Computed values

Ca3Ni2V3O12 in I-42d was studied in r2SCAN+U, where its principal EFG component V_zz at the Ni site equals 2.56 ×10²¹ V/m², its electric field gradient asymmetry η at the nickel nucleus equals 0.25, its magnitude of C_Q(Ni) equals 10.0 MHz and its highest ν_NQR(Ni) equals 5.06 MHz.
Within HSE06, Y2(CN2)3 in C2/m is found to have a calculated min. direct gap of 3.78 eV and a calculated E_g (with SOC) of 3.57 eV.